{"formula": "a shorted capacitor of polar (Pca21) HfO2 (001) between Ti-ended TiN(111) electrodes", "case": "8 cation planes thick, rock-salt TiN strained to fit the film, abrupt single-domain model, polarization counted from cubic fluorite, with 1/2 O removed and 1/2 N added for each outermost cation at its top interface, polarized toward the top interface, at the interface that the polarization points toward", "xc": "r2SCAN+rVV10", "remark": "not checked against measurements; the film reconstructed here", "2D density of Hf(film)···Ti(electrode) close contacts [per nm²]": 26.7, "d_min(Hf_film–Ti_electrode) [Å]": 2.85, "average Hf(film)–Ti(electrode) contact distance [Å]": 3.25}